DFT results

K₂Co(SeO₄)₂·2H₂O (P1̄, #2) was studied in PBEsol+DMFT at 600 K, where its proportion of states on the magnetic ions at that gap's poorer edge equals 25 %. Fe5O8 (P43212) (double counting: following, bands: pbesol, kelvin: 600) was studied in PBEsol+DMFT at 600 K, where its proportion of states on the magnetic ions at that gap's poorer edge equals 13 %. GeVO₄ (P1̄, #2) was studied in r2SCAN+DMFT at 600 K, where its proportion of states on the magnetic ions at that gap's poorer edge equals 83 %. Within PBEsol+DMFT at 600 K, FeSiP3O11 (R-3c) is found to have a proportion of states on the magnetic ions at that gap's poorer edge of 47 %.